DFT results

According to PET-OMat-S (machine-learned potential), rhombohedral Al2AsSb (R3m) has a formation energy per atom of -0.3 eV atom⁻¹.

According to rVV10, β-plumbous oxide has a formation energy per atom of -1.2 eV atom⁻¹. In experiments on it, the formation enthalpy is -218 kJ/mol (298 K, yellow form).

According to DFT (PBE), trigonal Co2NbS12Ta5 (P321) (remark: doubtful: it includes the strain energy of another functional's geometry) has a formation energy per atom of -1.0 eV atom⁻¹.

According to DFT (PBEsol), orthorhombic GaIn3SeTe3 (Immm) has a formation energy per atom of -0.3 eV atom⁻¹.

At the DFT (PBEsol) level, β-tritin tetranitride shows a formation energy per atom of 0.2 eV atom⁻¹.

At the PBE+D3(BJ) level, monoclinic S6Ta2W (Cm) shows a formation energy per atom of -1.1 eV atom⁻¹.

According to r²SCAN+rVV10, trigonal Hf3S4Se4Zr (P3m1) (remark: doubtful: it includes the strain energy of another functional's geometry) has a formation energy per atom of -1.7 eV atom⁻¹.

At the DFT (PBE) level, tetragonal ClCsITl (P4mm) shows a formation energy per atom of -1.4 eV atom⁻¹.

According to DFT (r2SCAN), triclinic AsO14P3Si2 (P1) (remark: doubtful: it includes the strain energy of another functional's geometry) has a formation energy per atom of -2.2 eV atom⁻¹.

According to revPBE+D3, cubic Cl6CsKTe (F-43m) has a formation energy per atom of -1.6 eV atom⁻¹.

According to MACE-MPA-0+D3(BJ) (machine-learned potential), In6TeSe2S3 (Cm) has a formation energy per atom of -0.5 eV atom⁻¹.

According to optB88-vdW, a two-dimensional structure of rhombohedral Ga2SeTe (R3m) (1-layer) (remark: doubtful: it includes the strain energy of another functional's geometry) has a formation energy per atom of -0.4 eV atom⁻¹.

According to DFT (LDA), InGa3Se3S (P3m1) (remark: doubtful: it includes the strain energy of another functional's geometry) has a formation energy per atom of -0.5 eV atom⁻¹.

At the DFT (LDA) level, monoclinic Al2GaN4Y (C2/m) (remark: doubtful: it includes the strain energy of another functional's geometry) shows a formation energy per atom of -1.3 eV atom⁻¹.

At the PET-OMat-S (machine-learned potential) level, rhombohedral CdPb4STe4 (R3m) shows a formation energy per atom of -0.4 eV atom⁻¹.

At the PET-OMAD-S+D3(BJ) (machine-learned potential) level, Bi2Sb2S3Te2Se (Cm) shows a formation energy per atom of -0.3 eV atom⁻¹.

According to DFT (r2SCAN), a two-dimensional structure of monoclinic Bi3SbTe6 (Cm) (1-layer) (remark: doubtful: it includes the strain energy of another functional's geometry) has a formation energy per atom of -0.2 eV atom⁻¹.

At the DFT (PBEsol) level, monoclinic Ag2Cu2In4Ni5Pd3 (Cm) shows a formation energy per atom of -0.1 eV atom⁻¹.

According to PET-MAD-S 1.6 (machine-learned potential), 4H-SiC (P63mc) has a formation energy per atom of -0.3 eV atom⁻¹. Measurements on SiC (P63mc) find a formation enthalpy of -66.6 kJ/mol (4H).

According to SevenNet-0 (machine-learned potential), tetragonal CdCu3Mg2P4 (P-42m) has a formation energy per atom of -0.2 eV atom⁻¹.

At the DFT (PBE) level, cristobalite-type germanium(IV) oxide (P41212) shows a formation energy per atom of -1.6 eV atom⁻¹. Experimentally, GeO2 (phase not stated) has a formation enthalpy of -538 kJ/mol (298 K).

According to MACE-MPA-0 (machine-learned potential), wurtzite boron monophosphide has a formation energy per atom of -0.4 eV atom⁻¹. In the lab, BP (phase not stated) shows a formation enthalpy of -27.6 kcal/mol (298 K, crystalline, fluorine bomb calorimetry).

According to DFT (r2SCAN), monoclinic CoNiPt6Si8 (Cm) has a formation energy per atom of -0.6 eV atom⁻¹.

According to DFT (PBEsol), cubic Mg3MnNi2 (Fd-3m) has a formation energy per atom of -0.1 eV atom⁻¹.